amorphous HfO2 with 6.7 OH per nm², tricarbonyl(trimethylenemethane)ruthenium adsorbed on a full inhibitor layer of ethanol (bound by EtOH + OH* → C2H5O* + H2O; 5.9 per nm²), less one molecule per cell,, 1.19 nm² cell, gas at 10 Pa by transition-state theory on rev-vdW-DF2//r2SCAN+rVV10 (remark: not checked against measurements; one patch of a glass that a learned potential made; with estimated vibrations) => log10 of the equilibrium fractional coverage by the intact molecule at 250 °C, ignoring reactions -9.7
amorphous-phase InGaZnO4, O atom (bonded to 2 In, 1 Ga and 1 Zn at 1.86 to 2.34 Å), defect-free, quenched sample 1 by r2SCAN (remark: such values missed their lab check; a learned potential made the glass) => ¹⁷O quadrupole coupling constant (C_Q) -3.18 MHz, EFG asymmetry parameter η 0.60
monoclinic zirconium dioxide, complex formed by the oxygen vacancy and a chlorine atom occupying an oxygen lattice site (VO–ClO), charge -2, spin 1/2, on the O site with 4 Zr at a mean 2.21 Å and the O site with 3 Zr at a mean 2.09 Å, about C1 symmetry, nucleus: Zr with 6 O at 2.10 to 2.30 Å, with the most spin by HSE06 (remark: hardly checked against measurements for such a metal; much of the isotropic part may be the PAW potential's error; the isotropic part is numerically unsure by about 3 MHz; the orbital term is left out, and may be large; the isotropic part lacks core polarization) => a_iso(⁹¹Zr) 28.1 MHz
TiN(111) capped by 1 ML O in the next-layer N positions, with one in three O bearing H, reaction OH* + aniline → NHPh* + H2O, 0.93 nm² cell, gas at 10 Pa by transition-state theory on rev-vdW-DF2//r2SCAN+rVV10 (remark: this method missed its lab check on sticking probabilities) => Arrhenius activation energy for reaction from the adsorbed state (250 °C) 3.34 eV, log10(k/s⁻¹) from the adsorbed state at 250 °C -19.9, log10 of the backward rate constant (s⁻¹) at 250 °C -6.4, log10 of the reactive uptake coefficient at 250 °C -29.9
gas-phase dissociation GaMe(NH2) → Ga(NH2) + CH3 by B2GP-PLYP-D3(BJ)//ωB97X-D3(BJ) (remark: not checked against measurements) => BDE at 0 K 1.08 eV
polar orthorhombic (Pca21) HfO2 with Gd on 6.25% of the cation sites and compensating vacancies on 1.56% of the O sites, (111) film at -1% biaxial strain, one quasi-random Hf30Gd2O63 cell, single domain, axis 1 the long one and 3 along the polarization as counted from fluorite by PBEsol (remark: not checked against measurements) => stiffness tensor element c44 86 GPa, stiffness tensor element c55 84 GPa, stiffness tensor element c66 121 GPa
the gas-phase reaction InMe3(PMe3) → InMe3 + PMe3 by a collision-limit estimate on ωB97M-V//PBE0-D3(BJ) (remark: not checked against measurements) => log10 of an upper bound on the high-pressure rate constant in s⁻¹ at 200 °C 10.6, log10 of an upper bound on the high-pressure rate constant in s⁻¹ at 300 °C 11.9, log10 of an upper bound on the high-pressure rate constant in s⁻¹ at 400 °C 12.8
Cl-transfer step from adsorbed CH3Cl to the Ru(0001) surface, CH3Cl* → CH3* + Cl* by harmonic transition-state theory on rev-vdW-DF2 (remark: this method missed its lab check on barriers) => log10 of the forward rate coefficient in s⁻¹ at 200 °C 7.1, log10 of the forward rate coefficient in s⁻¹ at 300 °C 8.1, log10 of the forward rate coefficient in s⁻¹ at 400 °C 8.8, log10 of the reverse rate coefficient in s⁻¹ per surface site at 300 °C, for unit coverages of the reacting species -8.7, log₁₀ of the surface reaction probability per collision from the gas phase at 300 °C -1.7
the first transition state in the aqueous cleavage of the Si-O bond of Si(OH)2-O in the ring Si(OH)2O(SiH2O)4 (a cluster model of SiO2) by acid hydrolysis with H3O⁺, 3 further explicit waters, etchant at 1 mol/L, associative path; at this point: Si-O forms by B3LYP-D4/C-PCM => silicon–oxygen separation along the bond to the leaving group 1.675 angstrom, imaginary frequency (absolute value) 98 cm⁻¹, forming Si–O bond distance 2.222 angstrom, angle between the forming bond and the leaving-group bond 174 deg
amorphous InGaZnO_x (In/Ga/Zn molar ratio 1/3/6), Zn atom (bonded to 5 O; 2.65 Å from the defect) at an O vacancy holding one H (charge +1; as H on metal; the missing O was bonded to 1 Ga and 2 Zn; nearest metals Ga at 1.8 Å, Zn at 1.9 Å, Zn at 2.3 Å, Zn at 2.6 Å and Ga at 3.3 Å) by r2SCAN (remark: such values missed their lab check; a learned potential made the glass) => ⁶⁷Zn quadrupole coupling constant (C_Q) 23.7 MHz, EFG asymmetry parameter η 0.57
single Sb_Si defect 3.1 Å beneath the Si-terminated PtSi(011) surface, axes b < a < c by RPBE on rescaled rev-vdW-DF2 geometries (remark: the same calculation in rev-vdW-DF2 missed its lab check on pure metals) => E_subst for Sb replacing Si, with μ(Sb) = E(SbH3, gas) − (3/2)E(H2, gas) and μ(Si) = E(solid Si) per atom 0.55 eV, seg. energy (ref. like site at depth 5.1 Å, negative favors this site) 0.02 eV
gas-phase reaction RhH(PF3)4 → Rh(PF3)4 + H by r2SCAN-D4//PBE0-D3(BJ) (remark: not checked against measurements) => heat of reaction, ΔH, at 298 K 309.1 kJ/mol
β-ZrF4(100), reaction Zr* + 4 F* + 2 pyridine(g) → Zr vacancy + ZrF4(py)2(g) (py = pyridine) at a top Zr atom (originally bonded to 6 F), 1.54 nm² cell by HSE06-D3(BJ)//r2SCAN+rVV10 (remark: not checked against measurements) => energy of the overall reaction per atom removed 1.08 eV
B(SH)2 → B(SH) + SH (gas phase) by r2SCAN-D4//ωB97X-D3(BJ) (remark: not checked against measurements) => BDE at 0 K 3.84 eV
gaseous SiCl3(dmp)⁺, doublet, cation of: trichloro(3-dimethylaminopropyl)silane by ωB97X-D3(BJ) => Hirshfeld atomic charge of Si 0.36 e, algebraically smallest Hirshfeld charge of an individual chlorine atom -0.09 e, highest Hirshfeld charge on any Cl atom -0.05 e, Hirshfeld charge on the 3-dimethylaminopropyl ligand 0.86 e, net Hirshfeld spin population at the Si site 0.00, lowest Hirshfeld atomic spin density among the Cl atoms 0.00
reaction Ru(EtCp)2(g) + Al(C2H5)3(g) → RuAl(s) + 2 cyclo[C(CHCH3)CHCHCHCH](g) + 3/2 C2H4(g) + 3/2 C2H6(g) + H2(g) by r2SCAN+rVV10//rev-vdW-DF2 (remark: this method missed its lab check, putting depositions too far uphill) => electronic energy of reaction 1.68 eV, ΔG_rxn (200 °C, each gas at 1 bar) -1.45 eV, ΔG_rxn (300 °C, each gas at 1 bar) -2.03 eV, ΔG_rxn (400 °C, each gas at 1 bar) -2.59 eV
polar orthorhombic (Pca21) HfO2 with Y on 6.25% of the cation sites and compensating vacancies on 1.56% of the O sites, (001) film at -3% biaxial strain, one quasi-random Hf30Y2O63 cell by HSE06 on r2SCAN+rVV10 geometries (remark: not checked against measurements) => calculated band gap (counting any defect levels) 4.89 eV
gas-phase reaction Hf(OMe)4(thf) → Hf(OMe)4 + THF, thf: tetrahydrofuran by CCSD(T)//PBE0-D3(BJ) (remark: not checked against measurements) => DH_298 (bond dissociation enthalpy) 56.5 kJ/mol
silicon vacancy close to the Si(110)/SiO2 interface, 8.6 Å into the Si from interface 1, at a site bonded to 4 Si, Fermi level at the VBM of Si, against Si by HISS (remark: one site in one model; not checked against measurements) => E_form(q = +2) 4.30 eV, E_form(q = +1) 4.30 eV, E_form(q = 0) 4.68 eV, E_form(q = -1) 5.64 eV, E_form(q = -2) 6.91 eV
a-Al2O3 with an OH site density of 7.2 sites/nm², reaction [C6H5N]H* + Hf(NMe2)4 → [C6H5N]Hf(NMe2)3* + HNMe2 (Hf(NMe2)4 = tetrakis(dimethylamido)hafnium) at a full inhibitor layer of aniline (bound by aniline + OH* → C6H6N* + H2O; 4.5 per nm²), less one molecule per cell,, 1.11 nm² cell by r2SCAN+rVV10 (remark: not checked against measurements; one patch of a glass that a learned potential made; the slab has a lower form) => apparent activation energy relative to the separated reactants 0.97 eV, ΔE‡ (from the adsorbed state) 1.73 eV, energy of the adsorbed products relative to the separated reactants 0.54 eV, reaction energy including product desorption, relative to the separated reactants 0.34 eV
gaseous NMe2Pr, name: N,N-dimethylpropylamine by PBE0-D3(BJ)//ωB97X-D3(BJ) => vertical ionisation energy (VIE) 8.11 eV, adiabatic IE 7.36 eV
copper dialuminide [I4/mcm], gallium atom occupying an aluminum lattice site (GaAl) by PBEsol on r2SCAN geometries (remark: not checked against measurements) => solution energy of Ga relative to bulk Ga and bulk Al 0.13 eV
amorphous Ga2O3, O atom (neighbours Ga at 1.85 Å (which has 4 O), Ga at 1.85 Å (4 O), Ga at 2.05 Å (4 O); 2.84 Å from the defect) at an O vacancy (charge +1; the missing O was bonded to 3 Ga; nearest metals Ga at 1.8 Å, Ga at 1.9 Å, Ga at 2.6 Å, Ga at 3.1 Å and Ga at 3.5 Å) by LAK on r2SCAN geometries (remark: not checked against measurements; a learned potential made the glass; this form is never the stable one in HSE06) => one-third of the trace of the ¹⁷O hyperfine tensor -91.0 MHz, ¹⁷O HFC tensor principal value of least magnitude -81.0 MHz, principal ¹⁷O HFCC (middle in magnitude) -81.0 MHz, largest-magnitude principal component of the oxygen-17 hyperfine interaction -111 MHz
carbon [Fd-3m], complex formed by a monovacancy and nitrogen on a lattice site (VC–NC), charge -2, spin 1/2, about Cs symmetry, nucleus: C with 4 C at 1.49 to 1.55 Å, 1.49 Å from the atom with the most spin, mean of 2 alike by HSE06 => smallest-magnitude principal value of the ¹³C hyperfine tensor -14.1 MHz, middle principal component of the carbon-13 HFC tensor (ordered by magnitude) -16.4 MHz, principal ¹³C hyperfine coupling constant of largest magnitude -16.8 MHz, part of the ¹³C hyperfine constant a_iso due to core-electron spin polarization 1.96 MHz
4H-SiC [P63mc], interstitial Zn, 4H polytype, charge +2, no free-carrier scattering, 1e20 defects/cm³, 300 K, relaxation-time approximation by r2SCAN + T-matrix and Boltzmann transport (remark: this method missed its lab check on dopants that give free carriers; the defect's scattering is probably a little low) => frequency below which phonons carry 50% of the heat 2.5 THz, phonon mean free path at 50% cumulative thermal conductivity 1600 nm
gaseous Mo(iPrCp)2H, name: hydridobis(isopropylcyclopentadienyl)molybdenum by ωB97M-V without VV10//ωB97X-D3(BJ) (remark: not checked against measurements) => rotationally averaged electronic polarisability in the static limit 31.4 Å³
rutile titania, carbon atom occupying a titanium lattice site (CTi) by DD-RSH-CAM => trap level Et − Ev (+4/0) 1.25 eV, trap depth Ec − Et (+4/0) 2.82 eV
the gas-phase dissociative electron attachment e⁻ + SnCl3(OSiMe3) → SnCl3 + OSiMe3⁻ by B2GP-PLYP-D3(BJ)//ωB97X-D3(BJ) (remark: not checked against measurements) => thermochemical threshold at 0 K 1.03 eV
an extra H atom in amorphous Mo2C, in one cell, at the most stable site, with nearby atoms Mo 1.88, Mo 2.01, Mo 2.11, Mo 2.12 Å away by r2SCAN (remark: a learned potential made the glass) => net Bader charge of the hydrogen atom -0.44 e, approximate V̄_H per atom 1.7 Å³, greatest distance moved by a host atom (one of the molybdenum atoms) 0.05 angstrom
the first transition state in the aqueous cleavage of the Ge-H bond of Ge(SiH3)2(OH)-H (a cluster model of SiGe) by OH⁻, 3 further explicit waters, etchant at 1 mol/L, associative path; at this point: Ge-O forms and H transfer by B3LYP-D4/C-PCM => germanium–hydrogen separation along the bond to the leaving group 1.538 angstrom, imaginary frequency (absolute value) 717 cm⁻¹, forming Ge–O bond distance 2.646 angstrom, angle between the forming bond and the leaving-group bond 77 deg
perovskite compound NaTaO3, (001) film at -3% biaxial strain, space group Pna21, pseudocubic axes a ≤ b by LDA (remark: not checked against measurements) => lattice constant a 3.731 angstrom, cell parameter along the b axis 3.731 angstrom, unit cell parameter c 3.917 angstrom, unit-cell volume per formula unit (V/Z) 54.52 Å³, mean octahedron–anion–octahedron bond angle 151.7 deg
AlN(10-10) with 1 ML of OH on Al and 1 ML of H on N (1 ML = one per top-layer atom of that element), Cl atom (in Cl3Hf; bonded to Hf; one of 3 alike) of the adsorbed product of the step O-H* + HfCl4 → O-HfCl3* + HCl, coverage 1.08 per nm² by r2SCAN ΔSCF on r2SCAN+rVV10 geometries (remark: not checked against measurements; the surface is metastable, as it has a lower form; the product may have lower forms) => ΔBE(Cl 2p3/2) vs. Cl bonded to Hf in HfCl4(g) -2.64 eV, ΔBE_initial(Cl 2p3/2) vs. Cl bonded to Hf in HfCl4(g) -1.71 eV, final-state contribution to the Cl 2p3/2 core-level shift relative to Cl bonded to Hf in gas-phase HfCl4 -0.93 eV